Q: What does DFT-PBEsol give for tin substituting for aluminum (next to 12 Al) in CuAl3 (P4/mmm) (1 out of 24)?
A: The density of states within about 0.4 eV of the Fermi level is 0.339 states/eV per atom.

Task: estimate the PBE+D3(BJ) result for InAlO3 (Cm) (remark: doubtful: it includes the strain energy of another functional's geometry).
Answer: formation energy -2.2 eV/atom

Q: What does DFT-r2SCAN give for Fe4Co3Pt (P4/mmm)?
A: The magnetic moment is 2.3 μB/atom.

Q: What does LDA+U give for Pb4HfZrTi2O12 (I4mm)?
A: The hole mass (harmonic mean over directions) is 0.500 m_e and the energy of mixing from Pb2ZrTiO6 and Pb2HfTiO6 in the P4mm structure is 0.146 meV/atom.

Task: estimate the PBE+D3(BJ) result for a freestanding sheet of HfPtS2Se2 (Pm) (1 monolayer).
Answer: hole mass (harmonic mean over directions) 0.315 m_e

Q: What does PBE+D3(BJ) give for Sb substituting for Te in trigonal Te (P3121) (3.7% Sb)?
A: The lattice constant a is 4.389 Å, the lattice constant c is 5.819 Å, the mean distance from the doped site to its 2 nearest neighbours is 2.908 Å and the change in volume per atom is 1.487 %.

Task: estimate the DFT-PBE result for a neutral nitrogen vacancy defect in TaNbN2 (P-6m2) (36-atom host supercell, chemical potentials taken from the elemental phases) (remark: doubtful: it includes the strain energy of another functional's geometry).
Answer: formation energy 2.7 eV

Task: estimate the revTPSS result for a neutral sulfur vacancy defect (site 1 of 2) in Mg2SnS3 (Immm) (30-atom host supercell, chemical potentials taken from the elemental phases) (remark: doubtful: it includes the strain energy of another functional's geometry).
Answer: formation energy 3.0 eV

Task: estimate the DFT-PBEsol result for a (11-20) slab of rhombohedral Al4C3 (R-3m) (slab thickness = 6.7 Å).
Answer: ionization potential 4.8 eV

Task: estimate the vdW-DF-C09 result for Al4BP5 (Cm).
Answer: volume 19 Å³/atom

Q: What does DFT-PBEsol give for a neutral cobalt vacancy defect in pyrite CoS2 (periodic cell with 24 atoms)?
A: The density of states within about 0.4 eV of the Fermi level is 0.542 states/eV per atom, the spin polarisation near the Fermi level is 19.39 % and the largest spin moment on one atom is 0.503 μB.

Q: What does PET-OMat-S (machine-learned potential) give for LaCuCoGe2 (I-4m2)?
A: The elastic constant C44 is 61.23 GPa.

Task: estimate the AM05 result for tin substituting for scandium (next to 4 As and 2 Se) in Sc2ZrAs2Se2 (Pmmm) (+4.5% equibiaxial strain parallel to (010), a {001} plane of the underlying tetragonal lattice, Sn doping level 25%).
Answer: density of states within about 0.4 eV of the Fermi level 0.326 states/eV per atom

Task: estimate the DFT-PBEsol result for the (001) surface of HfTiSi4 (P2/c) (8.4 Å film).
Answer: surface energy 2.4 J/m2

Q: What does DFT-PBEsol give for the (11-20) surface of ReRu (R-3m) (5.4 Å film)?
A: The surface energy is 3.3 J/m2.

Task: estimate the DFT-PBE result for a (110) slab of TaMo (Pm-3m) (slab thickness = 4.5 Å) (remark: doubtful: it includes the strain energy of another functional's geometry).
Answer: surface energy 2.7 J/m2